Simulation summary

TiNbN2 (space group Imma)
functional: PBE
electronic density of states near the Fermi level (within about 0.4 eV): 0.462 states/eV per atom

AlNiCu (space group P3m1)
functional: SevenNet-0 (machine-learned potential)
wavenumber of the lowest-lying optical phonon at the Brillouin zone centre (negative if imaginary): 108.2 1/cm

Ti2MnCN2 (space group P3m1)
functional: PBEsol
mass per unit volume: 5.856 g cm⁻³
mean NN distance: 2.040 Å
a-axis lattice constant: 2.966 Å
c-axis lattice parameter: 7.098 Å
mean Mn-site bond distance (CN = 6): 2.047 Å

ordered Hf$_{0.25}$Zr$_{0.75}$O$_{2}$ (space group I$\bar{4}$2m, no. 121), at 12 GPa
functional: r2SCAN
calculated direct band gap: 4.685 eV